First-principles data

Q: What does PBEsol+DMFT give for tungsten replacing tantalum in TaRhAl₂ (#123) (1 in 8)?
A: The maximum long-time d-shell magnetic moment in the paramagnetic phase is 0.051 Bohr magnetons and the instantaneous d-shell moment (maximum over sites) is 1.107 Bohr magnetons.

Task: estimate the r2SCAN result for BaSrCaAg₃O₆ (#8).
Answer: D_calc 6.279 g cm⁻³, nearest-neighbor distance averaged over all atoms 2.225 Å, unit cell dimension a 9.197 Å, b-axis lattice constant 5.942 Å, unit-cell parameter c 6.768 Å and conventional unit cell angle β 101.8 deg

Task: estimate the SevenNet-0 (machine-learned potential) result for Sr₅O₄ (#87).
Answer: lowest Γ-point phonon frequency excluding acoustic modes (imaginary reported as negative) 94.27 cm⁻¹

Q: What does r2SCAN give for a neutral manganese vacancy (next to 4 Mn and 8 Pd) in Mn₃Pd₄Zn (#139) (32-atom cell)?
A: The average DOS within approximately ±0.4 eV of the Fermi level is 0.286 states/eV per atom, the spin polarization near E_F is -1.66 %, the total spin magnetic moment of the cell is 4.64 Bohr magnetons and the maximum spin magnetic moment on a single atom is 4.270 Bohr magnetons.

Q: What does HISS give for Hf₃VS₂Se₆ (#8)?
A: The net magnetization is 0.15 Bohr magnetons per atom.

Task: estimate the HSE06 result for cobalt replacing titanium in TiS₃ (#11) (12.5% Co).
Answer: total spin magnetic moment of the cell 1 Bohr magnetons

Task: estimate the GAM result for a (101̄0)-oriented Ca₂RhIn₃ surface (#194) (15.3 Å film).
Answer: average DOS within approximately ±0.2 eV of the Fermi level 0.620 states/eV per atom

Task: estimate the MS1 result for bismuth replacing antimony (3-fold site) in YSb₄Te₇ (#164) (1 in 12).
Answer: average DOS within approximately ±0.4 eV of the Fermi level 0.382 states/eV per atom